- Au3In4Sn (P4mm), on the lattice of Cu3In4Sn: rev-vdW-DF2 (remark: doubtful) N(E) within ~0.2 eV of EF 0.387 states/eV per atom
- ordered Ta0.5Nb0.5Pd2 (#65), under biaxial strain of +1% in the (001) plane: BEEF-vdW N(E) within ~0.2 eV of EF 0.704 states/eV per atom
- CoIn2PbO6 (#146): DFT-PBEsol N(E) within ~0.2 eV of EF 0.495 states/eV per atom, spin polarization near EF -90.84 %, maximum local spin moment 2.596 μ_B
- Mg2Y3Sn (#164): WC N(E) within ~0.2 eV of EF 0.741 states/eV per atom
- Zn6SnSiNF (#216): vdW-DF3-opt1 (remark: doubtful) N(E) within ~0.2 eV of EF 0.320 states/eV per atom
- Mg5Pd4Pt (#123): r²SCAN+SOC (remark: doubtful) N(E) within ~0.2 eV of EF 0.256 states/eV per atom
- CrMnAl (#107): mBEEF N(E) within ~0.2 eV of EF 0.539 states/eV per atom, average Fermi velocity 3.301 10⁵ m/s
- TaPd5Zn4 (#123): vdW-DF-cx N(E) within ~0.2 eV of EF 0.335 states/eV per atom
- Fe2NiPd (#129): DFT (LDA) N(E) within ~0.2 eV of EF 0.774 states/eV per atom, spin polarization near EF -40.26 %, maximum local spin moment 2.690 μ_B, magnetocrystalline anisotropy energy (positive for an easy axis) 0.049 meV/atom, MAE per unit volume (positive for easy-axis anisotropy) 0.672 MJ/m³, M_orb for the most magnetic atomic species 0.069 μ_B
- MnPd3Zn4 (#123), biaxially strained by +2% in the (001) plane, cell otherwise fixed: DFT-r2SCAN N(E) within ~0.2 eV of EF 0.460 states/eV per atom, spin polarization near EF -22.97 %, maximum local spin moment 3.673 μ_B
- Ti5Mo4Al (#123): DFT-HSE06 N(E) within ~0.2 eV of EF 0.937 states/eV per atom
- CoNi5 (#10): SOGGA11 N(E) within ~0.2 eV of EF 1.647 states/eV per atom, spin polarization near EF -77.83 %, maximum local spin moment 1.758 μ_B
- TiPtAg2 (#11): HSE12s N(E) within ~0.2 eV of EF 0.349 states/eV per atom
- HfAg3 (#129), in the unit cell of TiAg3: DFT-HSE06 N(E) within ~0.2 eV of EF 0.293 states/eV per atom
- PtAuF6 (R-3), at 4 GPa: vdW-DF-C09 (remark: doubtful: a missing or small moment may come from starting with too little spin, or none) N(E) within ~0.2 eV of EF 1.098 states/eV per atom
- PdPt2PTe (#11): DFT-PBEsol N(E) within ~0.2 eV of EF 0.438 states/eV per atom